Computed values

crystal; system; method; remark; Φ_coated − Φ_uncoated (step in E_vac at zero band bending) [eV]
uncoated rutile-phase GeO2(110); ordered monolayer of the carboxylic acid C13H26O2 (R-COOH → RCOO* + H*, R = dodecyl, H* on a surface anion), Γ = 3.74 molecules nm⁻², 2/cell; BEEF-vdW on rev-vdW-DF2 geometries; "this kind of calculation missed its lab check; sensitive to the slab's thickness; such changes were mostly too negative"; -2.43